First-principles data

Within HISS, a Te dopant on a Lu site in M-type lutetium tantalate (C2/c) (1 in 4) is found to have a calculated widest gap near the Fermi level of 3.346 eV, a calculated gap between filled and empty levels of 1.354 eV, a net spin moment of the cell of 1 μB and a largest spin moment on one atom of 0.253 μB. A Cr dopant on a Mo site in Nb2MoSi2 (P4/mbm) (1 in 6) was studied in PBEsol, where its density of states within about 0.4 eV of the Fermi level equals 0.646 states/eV per atom, its spin polarisation near the Fermi level equals 1.53 % and its largest spin moment on one atom equals 1.401 μB. A (110)-oriented surface of OsSi2 (osmium disilicide) (Cmce) (9.5 Å film) was studied in PBEsol, where its surface energy equals 1.76 J/m2. A C dopant on an O site in anti-ThCr2Si2-type La2BiO2 (1 in 10) was studied in r2SCAN, where its lattice constant a equals 4.101 Å, its lattice constant c equals 14.76 Å, its mean distance from the doped site to its 4 nearest neighbours equals 2.345 Å and its change in volume per atom equals 4.936 %. Within PBEsol, a (100)-oriented surface of CaCo2B2N (I4/mmm) (3.4 Å film) is found to have a surface energy of 2.28 J/m2. A (10-10)-oriented surface of Ca3Mg4Y2 (P-3m1) (9.5 Å film) was studied in HSE06, where its density of states within about 0.2 eV of the Fermi level equals 0.855 states/eV per atom. A (10-10)-oriented surface of La3Pt2NiIn3 (P-62m) (19.7 Å film) was studied in HISS (remark: doubtful: it includes the strain energy of another functional's geometry), where its surface energy equals 1.21 J/m2. Within PBEsol, an O dopant on a N site (next to 1 Hf and 5 Ti) in HfZr2Ti5N4 (Pmm2) (1 in 12) is found to have a substitution energy of -1.48 eV. Within HSE06, a neutral Sr vacancy (site 1 of 2) in Sr4MoVO8 (Cmmm) (28-atom cell) is found to have a density of states within about 0.4 eV of the Fermi level of 0.016 states/eV per atom, a net spin moment of the cell of 4 μB and a largest spin moment on one atom of 0.995 μB. Pt substituting for Ag in TiMo5IrAg (Pmm2) (1 in 4) was studied in r2SCAN+rVV10+SOC, where its density of states within about 0.4 eV of the Fermi level equals 0.927 states/eV per atom. Within r2SCAN, a (11-20)-oriented surface of NiAgCu2 (R3m) (3.9 Å film) is found to have a work function of 4.39 eV. Within HSEsol, YCoSb2 (P4/nmm) is found to have a magnetic moment of 0.44 μB/atom. Within PBEsol0, In2TeSe (P3m1) is found to have a calculated widest gap near the Fermi level of 1.364 eV and a calculated gap between filled and empty levels of 1.364 eV. The (001) surface of ScNbGe (P4/nmm) (14.8 Å film) was studied in LDA (remark: doubtful: it includes the strain energy of another functional's geometry), where its surface energy equals 1.23 J/m2. Within r2SCAN+SOC, Hf substituting for Ta (site 2 of 2) in Ta4TiC5 (R-3m) (1 in 16) is found to have a density of states within about 0.4 eV of the Fermi level of 0.294 states/eV per atom. A (110)-oriented surface of ZrNbO4 (I41md) (4.8 Å film) was studied in r2SCAN, where its work function equals 3.77 eV.